DFT results

| crystal | space group | method | reflectivity for light of wavelength 450 nm [%] | reflectivity for light of wavelength 550 nm [%] | reflectivity for light of wavelength 633 nm [%] | reflectivity for light of wavelength 650 nm [%] |
|---|---|---|---|---|---|---|
| hexagonal Au<sub>3</sub>AgPd<sub>3</sub> | P6<sub>3</sub>/m | r2SCAN | 54 | 58 | 60 | 61 |